Calculated properties

compound; space group; case; method; result
Bi2SnZn; No. 122; Pb_Sn center, 1 in 8; DFT-LDA; density of states within about 0.4 eV of the Fermi level 0.164 states/eV per atom
TiZr4HfSi4; No. 83; Ti_Zr^0 center, 30-atom cell; SCAN+rVV10; density of states within about 0.4 eV of the Fermi level 0.757 states/eV per atom
Ir7Ti4Ge6; No. 229; Ge_Ir^0 center (6-fold site), 34-atom cell; MS-B86bl; density of states within about 0.4 eV of the Fermi level 0.640 states/eV per atom
SnGeSi6; No. 25; -; DFT (r2SCAN); "lattice constant a 3.957 Å; lattice constant b 3.961 Å; lattice constant c 11.25 Å"
MnTi4Se8; No. 166; Sb_Se center (3-fold site), 1 in 16; DFT-LDA; "density of states within about 0.4 eV of the Fermi level 0.554 states/eV per atom; spin polarisation near the Fermi level -0.70 %; net spin moment of the cell 8.894 μB; largest spin moment on one atom 4.305 μB"
SnWS4; No. 59; 2D sheet, 3 layers; r2SCAN+rVV10; work function 6.08 eV
Ti2ZrBa3O9; No. 164; F_i^0 center, 30-atom cell; TASK; "calculated widest gap near the Fermi level 2.231 eV; calculated gap between filled and empty levels 0.000 eV"
Ca3BPO3; P63/mmc; neutral P interstitial, 48-atom cell; DFT (PBEsol); "net spin moment of the cell 1 μB; largest spin moment on one atom 0.159 μB"
Hg2ZnMgSTe3; No. 38; -; hybrid DFT (HSE06); volume 30.7 Å³ per atom
La2Rh2Bi; -; (100) film, about 8 Å thick (on the ordered crystal's own axes), with Nd for the outermost La; DFT (PBEsol); "density of states within about 0.2 eV of the Fermi level 1.225 states/eV per atom; spin polarisation near the Fermi level 62.02 %; largest spin moment on one atom 3.107 μB"
PtPdTi2; No. 12; -; EAM (force field); bulk modulus 152 GPa
Cs2SnHg2Te4; C2/m; (100) surface, 8.1 Å film; hybrid DFT (HSE06); electron affinity 3.08 eV